Formula	Space group	Theory	Remark	Result	expt.
YAg2ScS4 (yttrium silver scandium sulfide)	P2/m	r²SCAN	elastically unstable	elastic constant C11 129 GPa; elastic constant C12 52.8 GPa; elastic constant C13 48.7 GPa; elastic constant C22 144 GPa; elastic constant C23 55.7 GPa; elastic constant C33 88.3 GPa	-
Ca2ZnMnO5	Cmc21	r2SCAN+U	-	m*_DOS (electrons) 2.4 m_e; effective density of states in the conduction band at 300 K 9.1e+19 cm^-3; energy offset of the next same-spin conduction band 0.45 eV; separation between Ec↑ and Ec↓ 1.29 eV; mh* 2.3 m_e; density-of-states mass md* for holes 1.6 m_e	-
intermetallic TmBe13	Fm-3c	r²SCAN	-	bulk elastic modulus 115 GPa	-
ZnGaF6	R-3	r²SCAN	-	net magnetic moment μ 0.1 μB per atom	-
InTa3O9 (indium tantalum oxide)	Pnma	r²SCAN	-	ΔHf -2.8 eV atom⁻¹	-
intermetallic Ca2MnIr3Ga4	P-4m2	r²SCAN	-	dNN(Ir–Ga) 2.48 angstrom; dNN(Mn–Ga) 2.55 angstrom; dNN(Ca–Ir) 3.11 angstrom	-
HfNi2As (hafnium nickel arsenide)	P6_3/mmc	r²SCAN	-	mean imaginary part of the interband dielectric function from 800 to 2500 nm 19	-
intermetallic Pd5CuAl6	Cmmm	r²SCAN	-	volume-specific absorption cross-section σ_abs/V of a small sphere in H₂O (400–700 nm) 28 μm²/μm³; volume-specific absorption cross-section σ_abs/V of a small sphere in H₂O (700–1350 nm) 2.1 μm²/μm³	-
Ca3PtSn3Ge2 (calcium platinum tin germanide)	P-62m	r²SCAN	-	number of electrons in occupied 5d states per Pt atom 9.1; occupied Pt 5d band center relative to the Fermi level -3.81 eV; number of electrons in occupied 5s states per Sn atom 1.5; occupied Sn 5s band center relative to the Fermi level -7.64 eV; number of electrons in occupied 5p states per Sn atom 2.9; occupied Sn 5p band center relative to the Fermi level -3.54 eV	-
La2Rh4GaSb3 (lanthanum rhodium gallium antimonide)	P-4m2	r²SCAN	-	volume per atom 21 Å3/atom	-
intermetallic LaNi2ZnAl4	Immm	r²SCAN	-	elastic constant C44 45.0 GPa; elastic constant C55 59.5 GPa; elastic constant C66 85.9 GPa	-
intermetallic Ni3Cu	Pnma	r²SCAN	-	Fermi-level DOS projected onto Ni 3d orbitals (per eV per Ni atom) 1.10; Fermi-level DOS projected onto Cu 3d orbitals (per eV per Cu atom) 0.23	-
Zr3Pt3As4 (zirconium platinum arsenide)	I-43d	r²SCAN	-	electron band mass 1.10 m_e	-
intermetallic Rh2Al9	P2_1/c	r²SCAN	-	color coordinate L* 81; a* coordinate in CIELAB color space 1; colour coordinate b* -4; C* 4	-
intermetallic MnPd5In4	P4/mmm	r²SCAN	-	volume per atom 17 Å3/atom	-
Al10Si2O19	Pm	r2SCAN shifted to the HSE06 gap	-	direct optical absorption onset E_onset at 1 μm⁻¹ 6.54 eV; computed excess of the optical onset over the energy gap 1.00 eV; direct optical absorption onset E_onset at 10 μm⁻¹ 7.96 eV; α at 589 nm (direct transitions only) 0.00 per μm; photovoltaic efficiency limit of a 0.5 μm film from direct optical transitions 0.0 %	-
AgPdO2	P2/m	HSE	-	computed E_gap 1.2 eV	-
Cu3Si (copper silicide)	P6_3/mmc	r²SCAN	-	elastic constant C11 246 GPa; elastic constant C12 124 GPa; elastic constant C13 116 GPa; elastic constant C33 280 GPa; elastic constant C44 56.7 GPa	-
LiInMo2O8	C2/c	r²SCAN	-	energy above the convex hull 0.0 meV atom⁻¹; cohesive energy 5.29 eV atom⁻¹; density 5.35 g/cm³	LiInMo2O8 (phase not stated): density 4.21 g/cm³ (single crystal)
Tl3CoBr6 (thallium cobalt bromide)	Cmc2_1	r2SCAN+U+rVV10	-	ΔHf -0.7 eV atom⁻¹	-
Rb2AgInBr6	P21/c	r2SCAN+rVV10	-	average partial charge on rubidium by Bader partitioning 0.86 e; average partial charge on silver by Bader partitioning 0.56 e; average partial charge on indium by Bader partitioning 1.50 e; average partial charge on bromine by Bader partitioning -0.63 e	-
Sr2MnHfO6 (strontium manganese hafnium oxide)	C2/m	r2SCAN+U	-	VB1–VB2 splitting in the spin channel of the VBM 0.00 eV	-
Rb2CsGe2Cl7	C2/m	r2SCAN+rVV10	-	energy offset between the first and second valence bands 0.57 eV	-
LaSc5Sb6 (lanthanum scandium antimonide)	C2/m	r2SCAN+rVV10	-	ΔHf -1.2 eV atom⁻¹	-
ZrTa3N6 (zirconium tantalum nitride)	P2_1/m	r²SCAN	-	spectral position of the reflectivity minimum 700 nm; dip reflectance 27 %	-
C8H22N8NiO10	P-1	r2SCAN+rVV10	-	bulk elastic modulus 30 GPa	-
CdCs2P2O7	Pnma	r2SCAN shifted to the HSE06 gap	-	refractive index in the long-wavelength limit 1.58; optical permittivity ε_opt 2.50; refractive index n (λ = 589 nm) 1.59; long-wavelength Δn 0.009; birefringence Δn at 589 nm 0.009; νd 66	-
La10Sb3Se7	C2/m	r2SCAN+rVV10	-	ρλ along the worst axis 21.0 ×10⁻¹⁶ Ω m²	-
intermetallic Ca2Zn16Al	R3m	r²SCAN	-	DOS(EF) 0.23 per eV per atom	-
URh6Si4 (uranium rhodium silicide)	P-6m2	r²SCAN	-	DOS(EF) 0.33 per eV per atom	-
Li2ZnS2 (lithium zinc sulfide)	P3m1	r2SCAN+SOC	-	valence-band ΔSO 0.070 eV; energy separation of the spin-split valence bands 0.00 meV; spin splitting ΔCB 0.00 meV	-
PdSBr2	P-1	r2SCAN+rVV10	-	sulfur electric field gradient (Vzz) 20.7 ×10²¹ V/m²; asymmetry parameter of the electric field gradient at S 0.18; absolute value of eQV_zz/h at the sulfur nucleus 34.7 MHz; highest ν_NQR(S) 17.4 MHz	-